Simulation summary

Calculations on a Sb dopant on a B site (Sb_B) in c-BAs (M_tot = 1 μ_B at q = +1, M_tot = 0 μ_B at q = 0) with HISS (remark: such barriers missed their lab check, and real ones can be far lower) yield a ΔE_b for h⁺ capture (Marcus), initial charge state 0 of 2.00 eV.
Calculations on GaAlAs2 (P-4m2) at a substitutional Be doping level of 1.4×10²¹/cm³ (12.5% of Al positions) (ordered alloy phase, periodic dopants in the neutral charge state, lattice vectors of the r2SCAN-relaxed undoped host) with r2SCAN meta-GGA (remark: the same calculation in HSE06 missed its lab check) yield a spin-orbit correction to the optical mass of the rigid-band host at equal hole concentration of 19 %.
Calculations on a surface Si atom (bonded to 2 Si and Ge, and to O of the adsorbate; 0.7 Å below the adsorbate-free surface's top heavy atom) beside intact adsorbed iPrOH on clean p(2×2)-reconstructed Si0.5Ge0.5(100) surface with asymmetric dimers (adsorbed at an areal density of 0.82/nm²) with r²SCAN on r²SCAN+rVV10 geometries (remark: one random arrangement of the alloy) yield a ground-state QTAIM charge of Si of 0.29 e and a final-state partial charge on Si from Bader analysis, including the charge of the core hole of -0.41 e.
With LC-ωPBE-D3(BJ)/SMD//B3LYP-D4, we obtain for the aqueous cleavage of the Si-O bond of Si(CH3)2(OH)-OSi(OH)3 (a cluster model of a low-k organosilicate) by H2PO4⁻ (3 further explicit waters, etchant at 1 mol/L, associative path) (remark: this method missed its lab check) a relative Gibbs energy of the pre-reactive complex (25 °C, separated reactants as zero) of -11.7 kJ/mol, a relative Gibbs energy of intermediate 1 (adduct, 25 °C, separated reactants = 0) of 81.7 kJ/mol, a free energy of the hydrogen-transfer transition state TS2 with respect to the isolated reactants at 25 °C of 89.4 kJ/mol, a relative free energy at 25 °C of the adduct formed as the second intermediate, with the sum of the isolated reactants set to zero of 71.4 kJ/mol, a ΔG‡(TS3) relative to separated reactants (Si–O scission + 2 H transfers, 25 °C) of 87.5 kJ/mol and a Gibbs free energy change from the separated reactants to the product complex at 25 °C of -2.1 kJ/mol.
With harmonic transition-state theory on optB88-vdW//rev-vdW-DF2, we obtain for the reaction Ni(tmeda)Cl2* → Ni(tmeda)Cl* + Cl* on Ni/Si-terminated NiSi(111) precovered with 2.6 Si per nm² (1.54 nm² cell, tmeda: tetramethylethylenediamine) (remark: the same calculation in rev-vdW-DF2 missed its lab check on clean surfaces' barriers; the surface itself rearranges; may be too fast, as any rise to the separated fragments isn't counted; further bonds break past the saddle) a log10 of the reactive uptake coefficient per gas-surface collision at T = 300 °C of 0.0.
With r²SCAN+rVV10, we obtain for the band of the O-H stretch of weakly hydrogen-bonded OH bonded to Si (the higher in wavenumber of 2 such; 3 modes per cell) at the reacting site before the step O-H* + Si(nPr)(OMe)3 → O-Si(nPr)(OMe)2* + MeOH on (101)-oriented alpha-cristobalite SiO2 with 4.9 Q3 Si-OH surface sites per nm² (cell area 1.6 nm²) an average bond length for the stretching mode of 0.964 angstrom, a longitudinal interatomic force constant (Cartesian IFC) of the bond of 48.9 eV/Å² and a length of the H···O hydrogen bond of 2.55 angstrom.
With r2SCAN meta-GGA, we obtain for a freestanding 1.78-nm-thick (10-10)-oriented thin film of Ta2N (P-3m1) (20 atomic planes, both surfaces truncated at the Ta plane 0.89 Å above the next Ta plane, current in the [0001] direction at 300 K) (remark: not checked against measurements; magnetic here, unlike the bulk, perhaps spuriously; functionals differ widely on its moments) a ballistic conductance per unit width G/W of 14.0 G₀/nm, a conductance per unit cross-section in the ballistic limit of 0.610 ×10¹⁵ S/m², an area-normalized ballistic conductance relative to bulk of 0.660, a σ/σ_bulk (same constant τ) of 0.388 and a max(G_up, G_down)/G_total in the ballistic limit of 50 %.
With HSE06 on r²SCAN geometries, we obtain for an extra Co atom in amorphous Al2SiO5 (charge +3, Fermi level at mid-gap, mean over cells' lowest sites) (remark: not checked against measurements; a learned potential made the glass; charge or spin leaves the guest in some cells; an electronic state is unsure) a solution energy (atomic Co reference) of -0.39 eV.
Calculations on an O atom (bonded to 1 H at 0.98 Å, 1 Ga at 1.99 Å and 1 In at 2.18 Å; bonded to the added H; 5.4 Å into the amorphous InGaZn4O7 from the interface) at Si on Zn's site with added H (charge +3; 3.7 Å into the amorphous InGaZn4O7 from the interface) in a stack of a-HfO2 on a-InGaZn4O7 with PBEsol ΔSCF on HSE06 geometries (remark: atoms' shifts narrowly missed their lab check; one small model of the interface; includes a wider rearrangement of the stack) yield an O 1s XPS peak shift toward higher binding energy from the average position inside the amorphous InGaZn4O7 before the defect is introduced of 1.83 eV, an oxygen 1s chemical shift excluding final-state screening, referred to the average photoemission line inside the amorphous InGaZn4O7 film without the defect of 1.13 eV and a final-state shift ΔE_FS(O 1s) vs. the mean line inside a-InGaZn4O7 without the defect of 0.70 eV.
Calculations on an O atom (bonded to 3 Ga; 3.68 Å from the defect) at interstitial H (charge +1; as a hydroxyl; nearest metals Ga at 2.4 Å, Ga at 2.4 Å, Ga at 2.8 Å, Ga at 3.0 Å and Ga at 3.3 Å) in Ga2O3 (amorphous) with LAK on r²SCAN geometries (remark: such values missed their lab check; a learned potential made the glass) yield a ¹⁷O quadrupole coupling C_Q (eQV_zz/h) of 5.55 MHz.
With HSE06 ΔSCF on r²SCAN geometries, we obtain for Ta on Hf's site next to a vacancy of Hf in HfZrO4 (Pc) (polar orthorhombic phase, Hf and Zr in alternate (001) planes, charge -1, atom: Ta with 7 O at 1.95 to 2.19 Å, part of the defect) (remark: such values missed their lab check, which had only other elements; the frozen core may make Ta's shifts 10 to 20% too large) a Ta 4f core-level binding energy shift relative to substitutional Ta on the Hf site in charge state +1 of -0.61 eV.
With PBE0-D3(BJ)//ωB97X-D3(BJ), we obtain for dissociative electron capture by ZrCl3(NiPr2) in the gas phase giving ZrCl3 + NiPr2⁻ (remark: not checked against measurements) a thermochemical reaction threshold ΔE(0 K) of 3.24 eV.